At the r2SCAN+rVV10 level, t-Hf<sub>0.5</sub>Zr<sub>0.5</sub>O<sub>2</sub>:Ga (P42/nmc) with 6.25% Ga on the cation sublattice and 1.56% charge-compensating V_O on the O sublattice (clamped to the polar phase's (111) plane at +3% biaxial strain, in its own lowest orientation, one quasi-random Hf15Zr15Ga2O63 cell) (remark: not checked against measurements; the tetragonal cell is distorted, and is tetragonal only on average) shows a one third of the trace of the optical dielectric tensor of 4.78. According to HSE06, tetragonal P42/nmc ZrO<sub>2</sub> with Sc substituting 3.12% of the cation sites and Cl substituting 1.56% of the anion sites (stress-free, one quasi-random Zr31ScO63Cl cell) (remark: not checked against measurements; the tetragonal cell is distorted, and is tetragonal only on average) has a one third of the trace of the optical dielectric tensor of 4.62. According to LDA, monoclinic (P21/c) HfO2 with Pr on 12.5% of the cation sites and compensating vacancies on 3.12% of the O sites (stress-free, one quasi-random Hf28Pr4O62 cell) (remark: not checked against measurements) has a one third of the trace of the optical dielectric tensor of 4.90. At the r2SCAN level, N-doped monoclinic HfO<sub>2</sub> (P21/c) with N on 6.25% of anion sites and charge-compensating vacancies on 3.12% of O sites (stress-free, Hf32O58N4 cell) (remark: not checked against measurements) shows a one third of the trace of the optical dielectric tensor of 4.68. At the LDA level, In+Ta co-substituted Hf<sub>0.5</sub>Zr<sub>0.5</sub>O<sub>2</sub> with the tetragonal P42/nmc structure (cation-site fractions: 12.5% In, 12.5% Ta) (stress-free, one quasi-random Hf12Zr12In4Ta4O64 cell) (remark: not checked against measurements; the tetragonal cell is distorted, and is tetragonal only on average) shows a one third of the trace of the optical dielectric tensor of 5.40. According to LDA, monoclinic HfO<sub>2</sub>, space group P21/c, doped with beryllium (3.12% of cation sites) and containing 1.56% compensating oxygen vacancies (stress-free, one quasi-random Hf31BeO63 cell) (remark: not checked against measurements) has a one third of the trace of the optical dielectric tensor of 4.91. According to LDA, t-HfO<sub>2</sub>:Y (P42/nmc) with 6.25% Y on the cation sublattice and 1.56% charge-compensating V_O on the O sublattice (clamped to the polar phase's (001) plane at 0% biaxial strain, in its own lowest orientation, one quasi-random Hf30Y2O63 cell) (remark: not checked against measurements; the tetragonal cell is distorted, and is tetragonal only on average) has a one third of the trace of the optical dielectric tensor of 5.09. According to LDA, Sr-substituted polar orthorhombic ZrO<sub>2</sub> with Sr on 6.25% of cation sites and 3.12% of the O sites vacant to compensate it (stress-free, one quasi-random Zr30Sr2O62 cell) (remark: not checked against measurements) has a one third of the trace of the optical dielectric tensor of 5.35. According to LDA, t-ZrO<sub>2</sub>:Sr (P42/nmc) with 6.25% Sr on the cation sublattice and 3.12% charge-compensating V_O on the O sublattice (clamped to the polar phase's (111) plane at +2% biaxial strain, in its own lowest orientation, one quasi-random Zr30Sr2O62 cell) (remark: not checked against measurements) has a one third of the trace of the optical dielectric tensor of 5.38. At the r2SCAN level, tetragonal Hf<sub>0.5</sub>Zr<sub>0.5</sub>O<sub>2</sub> (P42/nmc) (clamped to the polar phase's (001) plane at -1% biaxial strain, in its own lowest orientation, one quasi-random Hf16Zr16O64 cell) (remark: not checked against measurements) shows a one third of the trace of the optical dielectric tensor of 4.91. According to LDA, polar orthorhombic (Pca21) Hf<sub>0.5</sub>Zr<sub>0.5</sub>O<sub>2</sub> with Gd on 3.12% of the cation sites and F on 1.56% of the anion sites (stress-free, one quasi-random Zr16Hf15GdO63F cell) (remark: not checked against measurements) has a one third of the trace of the optical dielectric tensor of 5.28. According to HSE06, polar orthorhombic (Pca21) HfO2 with Sc on 12.5% of the cation sites and Nb on 12.5% of the cation sites (stress-free, one quasi-random Hf24Sc4Nb4O64 cell) (remark: not checked against measurements) has a one third of the trace of the optical dielectric tensor of 4.59. According to LDA, Sr/Ta co-substituted Pca2₁ ZrO<sub>2</sub> (Sr on 3.12% of cation sites, Ta on 6.25% of cation sites) (stress-free, one quasi-random Zr29Ta2SrO64 cell) (remark: not checked against measurements) has a one third of the trace of the optical dielectric tensor of 5.51. At the r2SCAN+rVV10 level, t-HfO<sub>2</sub>:Ba (P42/nmc) with 3.12% Ba on the cation sublattice and 1.56% charge-compensating V_O on the O sublattice (stress-free, one quasi-random Hf31BaO63 cell) (remark: not checked against measurements; the tetragonal cell is distorted, and is tetragonal only on average) shows a one third of the trace of the optical dielectric tensor of 4.74. According to r2SCAN+rVV10, Gd-substituted polar orthorhombic Hf<sub>0.25</sub>Zr<sub>0.75</sub>O<sub>2</sub> with Gd on 12.5% of cation sites and 3.12% of the O sites vacant to compensate it (stress-free, one quasi-random Zr21Hf7Gd4O62 cell) (remark: not checked against measurements; the polar phase is strongly distorted; a more distorted form of the stress-free polar phase is lower) has a one third of the trace of the optical dielectric tensor of 4.84. At the PBEsol level, polar orthorhombic (Pca21) Hf0.5Zr0.5O2 with Lu on 12.5% of the cation sites and compensating vacancies on 3.12% of the O sites (stress-free, one quasi-random Hf14Zr14Lu4O62 cell) (remark: not checked against measurements) shows a one third of the trace of the optical dielectric tensor of 5.16.